Simulation summary

amorphous SiO2 after drying, with 1.4 free OH/nm² and exposed, strained Si centers, surface O atom (bonded to Si, and to Mo of the adsorbate; 0.2 Å below the adsorbate-free surface's top heavy atom) beside reacted MoOCl4 (inserted into a surface Si-O bond), coverage 0.69 per nm² by r2SCAN ΔSCF on r2SCAN+rVV10 geometries (remark: its lab check passed, but had no case like this; one small patch, and a learned potential made the glass; the surface is metastable, as it has a lower form; other products may be lower) -> O 1s binding energy (referenced to the vacuum level of the adsorbate-free surface, calibrated to one measured line) 537.51 eV, XPS chemical shift of O 1s from the substrate component -0.66 eV, ΔBE_initial(O 1s) vs. substrate peak 0.87 eV, final-state (screening) contribution to the O 1s binding energy shift from the substrate line -1.53 eV